According to rev-vdW-DF2, 2H-TaS<sub>2</sub> has a mass density of 6.94 g/cc, an energy relative to competing phases of 6 meV per atom and a total density of states (TDOS) at E<sub>F</sub> of 0.83 per eV per atom. As measured, it has a density of 6.86 g/cm³ (hexagonal).